Computed values

Compound, Space group, Functional, Magnetic moment per atom [μ_B/atom]
ReIrSi3, #60, DFT (r2SCAN), 0.00
La3BiThO4Te, P4/nmm, hybrid DFT (HSE06), 0.00